DFT results

Pd4Pt4Ga (I4/mmm) was studied in r2SCAN meta-GGA, where its DOS(E_F) (with SOC) equals 0.99 per eV per atom. Within r2SCAN+rVV10, Sn8Sb4Te3 (C2/m) is found to have a DOS(E_F) (with SOC) of 0.46 per eV per atom. ThZn4Ga3 (P4/mmm) was studied in r2SCAN meta-GGA, where its DOS(E_F) (with SOC) equals 0.19 per eV per atom. Within r2SCAN meta-GGA, ErTl3 (Pm-3m) is found to have a DOS(E_F) (with SOC) of 0.53 per eV per atom. Rb2CeSnTe4 (P2/m) was studied in r2SCAN+rVV10, where its DOS(E_F) (with SOC) equals 0.58 per eV per atom. Within r2SCAN meta-GGA, La4FeSn8 (Pmm2) is found to have a DOS(E_F) (with SOC) of 0.41 per eV per atom. Within r2SCAN meta-GGA, Sr4Au2O (I4/mmm) is found to have a DOS(E_F) (with SOC) of 0.36 per eV per atom. Within r2SCAN meta-GGA, Ba3Au4Zn2In2 (P-3m1) is found to have a DOS(E_F) (with SOC) of 0.56 per eV per atom. Within r2SCAN meta-GGA, Y3Pt4Sn4 (Immm) is found to have a DOS(E_F) (with SOC) of 0.41 per eV per atom. YIrAl2 (Cmcm) was studied in r2SCAN meta-GGA, where its DOS(E_F) (with SOC) equals 0.57 per eV per atom and its cohesive energy including spin-orbit coupling equals 5.34 eV/atom. Within r2SCAN meta-GGA, CaAu2In2 (Pnma) is found to have a DOS(E_F) (with SOC) of 0.35 per eV per atom. CrPd6Pt (P4/mmm) was studied in r2SCAN meta-GGA, where its DOS(E_F) (with SOC) equals 1.46 per eV per atom. Within r2SCAN meta-GGA, Ti5Pt4Zn (P4/mmm) is found to have a DOS(E_F) (with SOC) of 0.56 per eV per atom and a cohesive energy including spin-orbit coupling of 5.36 eV/atom. HfZr2TiN (P4/mmm) was studied in r2SCAN meta-GGA, where its DOS(E_F) (with SOC) equals 1.01 per eV per atom and its cohesive energy including spin-orbit coupling equals 6.11 eV/atom. Within r2SCAN+rVV10, La6Sn2SbTe3 (C2/m) is found to have a DOS(E_F) (with SOC) of 0.25 per eV per atom. Within r2SCAN meta-GGA, Sr5Ag2Sn (I4/mcm) is found to have a DOS(E_F) (with SOC) of 0.51 per eV per atom. Within r2SCAN meta-GGA, Ca2Ce3PuN6 (C2/m) is found to have a DOS(E_F) (with SOC) of 0.87 per eV per atom. Ti4SiC2Sb (P-6m2) was studied in r2SCAN meta-GGA, where its DOS(E_F) (with SOC) equals 0.47 per eV per atom. Hf6AuAs2 (P-62m) was studied in r2SCAN meta-GGA, where its DOS(E_F) (with SOC) equals 0.49 per eV per atom. Ti2CrCoPt2Al2 (P-4m2) was studied in r2SCAN meta-GGA, where its DOS(E_F) (with SOC) equals 0.36 per eV per atom and its cohesive energy including spin-orbit coupling equals 5.11 eV/atom. Ca2Au2SbP (P3m1) was studied in r2SCAN meta-GGA, where its DOS(E_F) (with SOC) equals 0.07 per eV per atom. Within r2SCAN meta-GGA, Ce2AmO6 (P-3m1) is found to have a DOS(E_F) (with SOC) of 0.24 per eV per atom. Within r2SCAN meta-GGA, WNiPt14 (P4/mmm) is found to have a DOS(E_F) (with SOC) of 1.02 per eV per atom and a cohesive energy including spin-orbit coupling of 5.37 eV/atom. ordered Hf0.5Zr0.5As (P63mc) was studied in r2SCAN meta-GGA, where its DOS(E_F) (with SOC) equals 0.31 per eV per atom. Within r2SCAN meta-GGA, HfTaNiP (P21/m) is found to have a DOS(E_F) (with SOC) of 0.64 per eV per atom and a cohesive energy including spin-orbit coupling of 6.26 eV/atom. Within r2SCAN meta-GGA, Pt3AuAs8 (R-3) is found to have a DOS(E_F) (with SOC) of 0.33 per eV per atom. Within r2SCAN meta-GGA, PbEuTeO6 (P312) is found to have a DOS(E_F) (with SOC) of 0.53 per eV per atom. Pd3AuP8 (R-3) was studied in r2SCAN meta-GGA, where its DOS(E_F) (with SOC) equals 0.43 per eV per atom. Within r2SCAN meta-GGA, Ba2MgIr4Si4 (Cmcm) is found to have a DOS(E_F) (with SOC) of 0.46 per eV per atom. Within r2SCAN meta-GGA, V6AuGa (C2/m) is found to have a DOS(E_F) (with SOC) of 0.77 per eV per atom. Within r2SCAN meta-GGA, VNiRuIr (Pmmm) is found to have a DOS(E_F) (with SOC) of 0.52 per eV per atom and a cohesive energy including spin-orbit coupling of 5.75 eV/atom. Within r2SCAN+rVV10, Sc6BiSb5 (C2/m) is found to have a DOS(E_F) (with SOC) of 0.15 per eV per atom.